| Crystal | Symmetry | Functional | Result |
|---|---|---|---|
| WAl6Ge | #200 | DFT (r2SCAN) | nearest neighbours (Al–Al) 2.44 Å; nearest neighbours (W–Al) 2.78 Å; nearest neighbours (Al–Ge) 2.81 Å |
| Li2CuSiS4 | #31 | DFT (r2SCAN) | nearest neighbours (Si–S) 2.11 Å; nearest neighbours (Cu–S) 2.24 Å; nearest neighbours (Li–S) 2.36 Å |
| Pa2CI2 | P-3m1 | r2SCAN+rVV10 | nearest neighbours (Pa–C) 2.53 Å; nearest neighbours (Pa–I) 3.15 Å |
| K2RuBr2Cl4 | #69 | r2SCAN+rVV10 | nearest neighbours (Ru–Cl) 2.29 Å; nearest neighbours (Ru–Br) 2.50 Å; nearest neighbours (K–Br) 3.43 Å |
| Ni6InSb | #25 | DFT (r2SCAN) | nearest neighbours (Ni–Ni) 2.50 Å; nearest neighbours (Ni–Sb) 2.58 Å; nearest neighbours (Ni–In) 2.60 Å |
| GaVO3 | #194 | r2SCAN+U | nearest neighbours (Ga–O) 1.85 Å; nearest neighbours (V–O) 2.08 Å |
| Mn2FeSn | #44 | DFT (r2SCAN) | nearest neighbours (Mn–Fe) 2.72 Å; nearest neighbours (Mn–Mn) 2.72 Å; nearest neighbours (Mn–Sn) 2.75 Å |
| CsRbCdPb | #11 | DFT (r2SCAN) | nearest neighbours (Cd–Pb) 2.85 Å; nearest neighbours (Rb–Pb) 3.94 Å; nearest neighbours (Cs–Rb) 4.04 Å |
| Ca2MgPd2 | #15 | DFT (r2SCAN) | nearest neighbours (Mg–Pd) 2.64 Å; nearest neighbours (Ca–Pd) 3.08 Å |
| Ho3Pt4 | R-3 | DFT (r2SCAN) | nearest neighbours (Ho–Pt) 2.83 Å; nearest neighbours (Pt–Pt) 2.84 Å |
| spodiosite-type Ca2CrO4Cl | - | r2SCAN+U | nearest neighbours (Cr–O) 1.69 Å; nearest neighbours (Ca–O) 2.37 Å; nearest neighbours (Ca–Cl) 2.81 Å |
| YCuSnS3 | Ama2 | DFT (r2SCAN) | nearest neighbours (Cu–S) 2.33 Å; nearest neighbours (Sn–S) 2.68 Å; nearest neighbours (Y–S) 2.73 Å |
| LiO2 | #14 | DFT (r2SCAN) | nearest neighbours (O–O) 1.32 Å; nearest neighbours (Li–O) 1.98 Å |
| BaPtSnSi2 | #107 | DFT (r2SCAN) | nearest neighbours (Pt–Si) 2.47 Å; nearest neighbours (Pt–Sn) 2.79 Å; nearest neighbours (Ba–Sn) 3.43 Å |
| rock-salt PbSe | Fm-3m | r2SCAN+rVV10 | nearest neighbours (Pb–Se) 3.07 Å |
| Ra2PbSbO6 | #225 | DFT (r2SCAN) | nearest neighbours (Sb–O) 2.01 Å; nearest neighbours (Pb–O) 2.30 Å; nearest neighbours (Ra–O) 3.05 Å |
| K2TlCd2F7 | #139 | DFT (r2SCAN) | nearest neighbours (Cd–F) 2.18 Å; nearest neighbours (K–F) 2.53 Å; nearest neighbours (Tl–F) 3.11 Å |
| La8Co3 | #148 | DFT (r2SCAN) | nearest neighbours (La–Co) 2.72 Å |
| Sc5Co2Ni | #140 | DFT (r2SCAN) | nearest neighbours (Co–Co) 2.16 Å; nearest neighbours (Sc–Co) 2.64 Å; nearest neighbours (Sc–Ni) 2.80 Å |
| Na2NiBr4 | #65 | r2SCAN+U+rVV10 | nearest neighbours (Ni–Br) 2.59 Å; nearest neighbours (Na–Br) 2.87 Å |
| C16H10S2 | P-1 | r2SCAN+rVV10 | nearest neighbours (C–H) 1.07 Å; nearest neighbours (C–C) 1.21 Å; nearest neighbours (C–S) 1.78 Å |
| CrFeAl2 | #225 | DFT (r2SCAN) | nearest neighbours (Cr–Al) 2.56 Å; nearest neighbours (Fe–Al) 2.56 Å |
| Mg6CuGa | #139 | DFT (r2SCAN) | nearest neighbours (Mg–Cu) 2.79 Å; nearest neighbours (Mg–Ga) 2.79 Å; nearest neighbours (Mg–Mg) 3.15 Å |
| Ba2Ag7In12 | #174 | DFT (r2SCAN) | nearest neighbours (Ag–In) 2.81 Å; nearest neighbours (Ba–Ag) 3.57 Å; nearest neighbours (Ba–In) 3.67 Å |
| CaFeSbO5 | #15 | r2SCAN+U | nearest neighbours (Fe–O) 1.87 Å; nearest neighbours (Sb–O) 1.97 Å; nearest neighbours (Ca–O) 2.34 Å |
| CaIrBr6 | #12 | r2SCAN+rVV10 | nearest neighbours (Ir–Br) 2.45 Å; nearest neighbours (Ca–Br) 2.86 Å |
| RaAg6Cl8 | #148 | r2SCAN+rVV10 | nearest neighbours (Ag–Cl) 2.53 Å; nearest neighbours (Ra–Cl) 3.22 Å |
| Cu3AsS3 | C2/c | DFT (r2SCAN) | nearest neighbours (Cu–S) 2.23 Å; nearest neighbours (As–S) 2.29 Å |
| La2BiF11 | #72 | DFT (r2SCAN) | nearest neighbours (Bi–F) 2.10 Å; nearest neighbours (La–F) 2.25 Å |
| VPd5Pt6 | #65 | DFT (r2SCAN) | nearest neighbours (Pd–Pt) 2.67 Å; nearest neighbours (V–Pt) 2.68 Å; nearest neighbours (Pd–Pd) 2.74 Å |
| NiRu5Al6 | #71 | DFT (r2SCAN) | nearest neighbours (Ru–Al) 2.52 Å; nearest neighbours (Ni–Al) 2.59 Å |
| Rb2PbBr6 | #225 | r2SCAN+rVV10 | nearest neighbours (Pb–Br) 2.70 Å; nearest neighbours (Rb–Br) 3.78 Å |